Simulation summary

r²SCAN+rVV10 predicts that C<sub>18</sub>H<sub>17</sub>BrO<sub>4</sub> [#2] has a hole effective mass at 16° from the a axis of 6.2 m_e, a hole effective mass at 21° from [111] of 22 m_e and a hole effective mass at 4° from [01−1] of 48 m_e.
r²SCAN+U gives BaEr2NiO5 [Immm] an effective hole mass parallel to a of 0.66 m_e, a hole effective mass along the c axis of 3.8 m_e and a hole eff. mass (b direction) of 8.6 m_e.
r²SCAN+U+rVV10 gives Rb<sub>3</sub>W<sub>2</sub>Cl<sub>9</sub> [#194] an effective hole mass parallel to the ab plane of 2.7 m_e.
DFT (r2SCAN) gives Rb<sub>3</sub>(SeO<sub>4</sub>)<sub>2</sub> [#5] a hole effective mass at 13° from [10−1] of 9.9 m_e and a hole effective mass at 5° from [101] of 23 m_e.
r²SCAN+rVV10 gives NaOsCl<sub>6</sub> [#84] an effective hole mass parallel to the ab plane of 7.2 m_e and a hole effective mass along the c axis of 12 m_e.
DFT (r2SCAN) gives rutile SnO2 [P42/mnm] an effective hole mass parallel to the ab plane of 1.4 m_e and a hole effective mass along the c axis of 1.9 m_e.
DFT (r2SCAN) predicts that powellite (CaMoO<sub>4</sub>) has an effective hole mass parallel to the ab plane of 2.2 m_e and a hole effective mass along the c axis of 17 m_e.
r²SCAN+U predicts that Na<sub>2</sub>Mn(AsO<sub>4</sub>)(CO<sub>3</sub>) [#11] has a hole eff. mass (b direction) of 1.8 m_e and an effective hole mass parallel to a of 21 m_e.
DFT (r2SCAN) gives Pr<sub>5</sub>Ta<sub>2</sub>O<sub>12</sub> [#12] a hole eff. mass (b direction) of 2.2 m_e and a hole eff. mass (2° from c) of 19 m_e.
DFT (r2SCAN) gives CsCoC4O4 [I-4] an effective hole mass parallel to the ab plane of 6.8 m_e and a hole effective mass along the c axis of 9.3 m_e.
DFT (r2SCAN) gives BiBS<sub>3</sub>O<sub>12</sub> [#15] a hole eff. mass (b direction) of 19 m_e, a hole effective mass perpendicular to the ab plane of 30 m_e and an effective hole mass parallel to a of 44 m_e.
r²SCAN+U+rVV10 gives Cs<sub>2</sub>VI<sub>5</sub> [#42] a hole eff. mass (b direction) of 0.73 m_e and a hole effective mass along the c axis of 1.9 m_e.